Simulation summary

Formula & Symmetry & System & Method & Energy relative to the unstrained structure [meV/atom] & Uniaxial stress (+ tensile, − compressive) [GPa] \\
\hline
rhombohedral Y$_2$NP & R-3m & +1.6% uniaxial strain along [1-100] & PET-OMAD-S (machine-learned potential) & 2.080 & 2.386 \\